Simulation summary

According to N12, the neutral point defect V_Cs in CsLaSTe [R3m, #160] (28-atom cell) (remark: doubtful: the moment doesn't fit the electron count, so bands are partly filled on this k-mesh) has a net spin magnetisation per cell of 0.512 μ_B and a maximum atom-resolved spin moment of 0.037 μ_B. At the r2SCAN level, the neutral point defect Ti_Ni in Zr2TiNi4Sb4 [I-42m, #121] (33-atom cell) (remark: doubtful) shows a net spin magnetisation per cell of 0.225 μ_B and a maximum atom-resolved spin moment of 0.561 μ_B. At the SCAN+rVV10 level, the point defect C_N (next to 1 In and 5 Sc) in Y2Sc3In2N7 [I4mm, #107] (7.14% C) (remark: doubtful) shows a net spin magnetisation per cell of 0.402 μ_B and a maximum atom-resolved spin moment of 0.088 μ_B. At the optB88-vdW level, the neutral point defect V_N (next to 2 Ga and 2 In) in ordered In0.25Ga0.75N [Pmm2, #25] (32-atom cell) (remark: doubtful) shows a net spin magnetisation per cell of 0.000 μ_B and a maximum atom-resolved spin moment of 0.000 μ_B. At the EV93 level, the point defect Ge_Te in B8 magnesium telluride (4.17% Ge) shows a net spin magnetisation per cell of 1.998 μ_B and a maximum atom-resolved spin moment of 0.491 μ_B. At the r2SCAN level, the point defect Co_Mg (6-fold site) in magnesium orthosilicate [Cmc21, #36] (8.33% Co) shows a net spin magnetisation per cell of 3 μ_B and a maximum atom-resolved spin moment of 2.568 μ_B. According to HSE06, the neutral point defect Zn_i in zinc-blende ZnPo (32-atom cell) has a net spin magnetisation per cell of 0.000 μ_B and a maximum atom-resolved spin moment of 0.000 μ_B. At the PBEsol level, a neutral F vacancy (7-fold site) in Pb7F12Cl2 [P-6] (42-atom cell) shows a net spin magnetisation per cell of 1 μ_B and a maximum atom-resolved spin moment of 0.100 μ_B. At the revPBE0 level, Ti substituting for In in zinc-blende InP [F-43m] (1 in 16) shows a net spin magnetisation per cell of 0.999 μ_B and a maximum atom-resolved spin moment of 0.826 μ_B. According to r2SCAN, the neutral point defect V_Na (site 1 of 2) in KNa2YI6 [R3, #146] (30-atom cell) has a net spin magnetisation per cell of 1 μ_B and a maximum atom-resolved spin moment of 0.152 μ_B. According to HSE06, the neutral point defect V_Rh in IrRh2CoO8 [Cmmm, #65] (24-atom cell) (remark: doubtful) has a net spin magnetisation per cell of 5 μ_B. According to r2SCAN+rVV10, the neutral point defect V_H (site 4 of 4) in H4MnPO5F [P-1, #2] (24-atom cell) has a net spin magnetisation per cell of 9 μ_B and a maximum atom-resolved spin moment of 4.395 μ_B. According to r2SCAN, the neutral point defect Ca_Lu in CaLu2O4 [Fd-3m, #227] (28-atom cell) has a net spin magnetisation per cell of 1 μ_B and a maximum atom-resolved spin moment of 0.087 μ_B. According to r2SCAN, the point defect Se_O (3-fold site) in K2Li2RhO4 [C2/m, #12] (1 in 16) has a net spin magnetisation per cell of 4 μ_B and a maximum atom-resolved spin moment of 0.603 μ_B. At the LDA level, the neutral point defect V_Cd (site 2 of 2) in MgCd2Zn4O7 [Cm, #8] (42-atom cell) shows a net spin magnetisation per cell of 0.000 μ_B and a maximum atom-resolved spin moment of 0.000 μ_B. At the r2SCAN+rVV10 level, the point defect Fe_Zn in wurtzstannite copper zinc silicon selenide (1 in 4) shows a net spin magnetisation per cell of 4 μ_B and a maximum atom-resolved spin moment of 3.320 μ_B. At the PBEsol level, Sb substituting for Pd in K2PdS2 [Immm] (1 in 7) shows a net spin magnetisation per cell of 1 μ_B and a maximum atom-resolved spin moment of 0.210 μ_B. At the r2SCAN+rVV10 level, the point defect Fe_Pb (3-fold site) in minium (lead(II,IV) oxide) (1 in 12) shows a net spin magnetisation per cell of 4 μ_B and a maximum atom-resolved spin moment of 3.340 μ_B. According to r2SCAN+rVV10, the point defect Pt_In in IGZO [R3m, #160] (1 in 4) has a net spin magnetisation per cell of 0.906 μ_B and a maximum atom-resolved spin moment of 0.534 μ_B. According to r2SCAN, the point defect Ge_Ta in M'-gadolinium tantalate (1 in 4) has a net spin magnetisation per cell of 27 μ_B and a maximum atom-resolved spin moment of 6.932 μ_B. According to r2SCAN+rVV10, neutral antisite vanadium on the Cr sublattice in V2CrGaO6 [R3, #146] (40-atom cell) has a net spin magnetisation per cell of 5 μ_B and a maximum atom-resolved spin moment of 2.433 μ_B. At the r2SCAN+rVV10 level, the neutral point defect V_Zn in CoPd6Zn [P4/mmm, #123] (32-atom cell) (remark: doubtful) shows a net spin magnetisation per cell of 14.17 μ_B. At the HSE06 level, the point defect Ga_Si in tristrontium silicate [P4/ncc, #130] (1 in 4) shows a net spin magnetisation per cell of 1 μ_B. According to r2SCAN+rVV10, the neutral point defect Se_Mo in W2MoSe2Te4 [P-6m2, #187] (36-atom cell) has a net spin magnetisation per cell of 0.000 μ_B and a maximum atom-resolved spin moment of 0.000 μ_B.